First-principles data

Task: estimate the MVS result for a (001) film of MgScPt (about 8 Å thick (on the ordered crystal's own axes), with Ti for the outermost Sc).
Answer: electron work function 3.93 eV

Task: estimate the PBEsol result for Ba$_{5}$SrLa$_{2}$In$_{8}$ (space group I4/mmm, no. 139).
Answer: density of states within about 0.4 eV of the Fermi energy 0.734 states/eV per atom, Voigt–Reuss–Hill shear modulus 17.02 GPa, VRH-averaged elastic modulus E 43.39 GPa, frequency of the highest optical mode at Γ in the computed cell 129.5 cm⁻¹, isotropic Poisson ratio (VRH) 0.275 and polycrystalline longitudinal sound velocity 3.023 km/s

Q: What does r2SCAN give for substitutional Sb on the Se site in AgCd$_{2}$GaSe$_{4}$ (space group I-42m, no. 121) (1 out of 16)?
A: The net spin magnetic moment per cell is 1 Bohr magnetons and the max. atomic spin moment m$_{s}$ is 0.251 Bohr magnetons.

Q: What does vdW-DF2 give for a (010)-oriented Ag$_{2}$PbBr$_{4}$ surface (space group C2/m, no. 12) (film 11.2 angstroms in thickness)?
A: The ionisation energy is 6.23 eV.

Q: What does r2SCAN+D3(BJ)-ATM give for a (010)-oriented Ag$_{2}$S$_{3}$ surface (space group Fdd2, no. 43) (film 12.3 angstroms in thickness)?
A: The EA is 3.88 eV.

Q: What does PBEsol give for a neutral Co antisite on the B site in Co$_{8}$NiB$_{2}$Si$_{4}$ (space group I-42m, no. 121) (30-atom simulation cell, with respect to the elemental phases)?
A: The formation energy E$_{f}$ is 3.48 eV.

Task: estimate the PBEsol result for substitutional Fe on the Al site (site 2 of 5) in RuPtNi$_{3}$Al$_{5}$ (space group P4mm, no. 99) (1 out of 20).
Answer: density of states within about 0.4 eV of the Fermi energy 0.475 states/eV per atom, electron spin polarization in an energy window around E$_{F}$ -11.36 %, net spin magnetic moment per cell 3.17 Bohr magnetons and max. atomic spin moment m$_{s}$ 2.693 Bohr magnetons

Task: estimate the r2SCAN result for MgY$_{5}$Sc$_{4}$ (space group P4/mmm, no. 123) (remark: doubtful: it includes the strain energy of another functional's geometry).
Answer: ΔH$_{f}$ 0.06 eV atom⁻¹

Q: What does PBEsol give for substitutional In on the Zn site in MgZnS$_{2}$ (space group P-4m2, no. 115) (1 out of 8)?
A: The net spin magnetic moment per cell is 0.926 Bohr magnetons and the max. atomic spin moment m$_{s}$ is 0.212 Bohr magnetons.

Task: estimate the r2SCAN result for substitutional Pb on the Ag site (next to 5 Ag and 7 Au) in Au$_{7}$Ag$_{5}$ (space group C2/m, no. 12) (1 out of 15).
Answer: substitution energy 0.58 eV

Task: estimate the PBEsol result for LaInZnTe3 (space group P21/m).
Answer: lowest optical phonon frequency at Γ (imaginary shown as negative) 28.07 cm⁻¹

Q: What does PET-OMat-S (machine-learned potential) give for the (101) surface of CrFe5Al4 (space group P4/mmm) (11.0 Å film)?
A: The E$_{surf}$ is 2.40 J/m2.